{"formula": "La₂YScO₆", "sg": "#6", "xc": "PBE", "heat of formation [eV/atom]": -3.46}